Simulation summary

| Formula | Case | Method | Remark | E_v of PtSe2 (vacuum level below the polar layer set to zero) [eV] | Conduction band discontinuity, E_c(PtSe2) − E_c(polar layer) [eV] | Lowest conduction-band energy of PtSe2 referred to the vacuum on the polar-layer side of the heterostructure [eV] |
|---|---|---|---|---|---|---|
| monolayer PtSe2 on a polar monolayer of α-In2Se3-type Ga2Se3 | 1×1 on 1×1 cells, the polar layer strained to fit, the polar layer's dipole away from PtSe2, which lies on its sixfold side | rev-vdW-DF2 | not checked against measurements | -4.470 | 0.555 | -3.320 |